Calculations on orthorhombic SrGe₂F₁₁ [Ima2, no. 46] with r2SCAN meta-GGA yield a field gradient Vzz (Sr) of -3.35 ×10²¹ V/m², a field gradient's asymmetry (Sr) of 0.85, a quadrupole coupling size (Sr) of 24.7 MHz and a highest NQR line (Sr) of 3.86 MHz.

With r2SCAN meta-GGA, we obtain for tetragonal Sr₃LaSi₈ [P4̄m2, no. 115] a field gradient Vzz (La) of -2.17 ×10²¹ V/m², a field gradient's asymmetry (La) of 0.00, a quadrupole coupling size (La) of 10.8 MHz and a highest NQR line (La) of 2.32 MHz.

With r2SCAN+U, we obtain for In2CrF4 [I4/mmm] a field gradient Vzz (In) of -0.43 ×10²¹ V/m², a field gradient's asymmetry (In) of 0.00, a quadrupole coupling size (In) of 8.09 MHz, a highest NQR line (In) of 1.35 MHz, a field gradient Vzz (Cr) of 5.78 ×10²¹ V/m² and a field gradient's asymmetry (Cr) of 0.00.

Calculations on monoclinic IrIn₄S₂ [C2/m, no. 12] with r2SCAN+rVV10 yield a field gradient Vzz (S) of -3.79 ×10²¹ V/m², a field gradient's asymmetry (S) of 0.98, a quadrupole coupling size (S) of 6.36 MHz and a highest NQR line (S) of 3.65 MHz.

With r2SCAN+rVV10, we obtain for monoclinic LiCa₂CeTe₄ [P2/m, no. 10] a field gradient Vzz (Li) of 0.018 ×10²¹ V/m², a field gradient's asymmetry (Li) of 0.26, a quadrupole coupling size (Li) of 0.017 MHz and a highest NQR line (Li) of 0.009 MHz.

Calculations on tetragonal YTeF [P4/nmm, no. 129] with r2SCAN meta-GGA yield a field gradient Vzz (Y) of 6.18 ×10²¹ V/m², a field gradient's asymmetry (Y) of 0.00, a field gradient Vzz (Te) of -7.22 ×10²¹ V/m², a field gradient's asymmetry (Te) of 0.00, a field gradient Vzz (F) of 0.59 ×10²¹ V/m² and a field gradient's asymmetry (F) of 0.00.

Calculations on tetragonal ZrPd₆Au [P4/mmm, no. 123] with r2SCAN meta-GGA yield a field gradient Vzz (Zr) of -4.03 ×10²¹ V/m², a field gradient's asymmetry (Zr) of 0.00, a quadrupole coupling size (Zr) of 17.2 MHz and a highest NQR line (Zr) of 5.15 MHz.

Calculations on tetragonal K₄HgBr₆ [P4/mnc, no. 128] with r2SCAN+rVV10 yield a field gradient Vzz (K) of -0.68 ×10²¹ V/m², a field gradient's asymmetry (K) of 0.38, a quadrupole coupling size (K) of 0.997 MHz and a highest NQR line (K) of 0.511 MHz.

With r2SCAN meta-GGA, we obtain for Sc3InO [Pm-3m] a field gradient Vzz (Sc) of -2.02 ×10²¹ V/m², a field gradient's asymmetry (Sc) of 0.00, a quadrupole coupling size (Sc) of 10.7 MHz, a highest NQR line (Sc) of 2.30 MHz, a field gradient Vzz (In) of 0.00 ×10²¹ V/m² and a field gradient Vzz (O) of 0.00 ×10²¹ V/m².

With r2SCAN meta-GGA, we obtain for YBi3O6 [R-3] a field gradient Vzz (Bi) of 37.9 ×10²¹ V/m², a field gradient's asymmetry (Bi) of 0.92, a quadrupole coupling size (Bi) of 387 MHz and a highest NQR line (Bi) of 59.9 MHz.

Calculations on triclinic MgFe₁₁O₁₈ [P1, no. 1] with r2SCAN+U yield a field gradient Vzz (Mg) of 1.09 ×10²¹ V/m², a field gradient's asymmetry (Mg) of 0.65, a quadrupole coupling size (Mg) of 5.22 MHz and a highest NQR line (Mg) of 1.47 MHz.

Calculations on NiSeCl [Pmmn] with r2SCAN+rVV10 yield a field gradient Vzz (Cl) of -14.5 ×10²¹ V/m², a field gradient's asymmetry (Cl) of 0.07, a quadrupole coupling size (Cl) of 28.7 MHz and a highest NQR line (Cl) of 14.3 MHz.